DFT results

orthorhombic Zr3NbN2 (Amm2, #38), (013)-oriented surface by PBEsol → surface energy σ 2.34 J/m^2
tetragonal WRe (P4/nmm, #129), (114)-oriented surface by PBEsol → surface energy σ 3.49 J/m^2
marcasite ruthenium diphosphide, (110)-oriented surface by r²SCAN → surface energy σ 2.01 J/m^2
FeAl (P4/mmm), (001) surface by r²SCAN → surface energy σ 2.54 J/m^2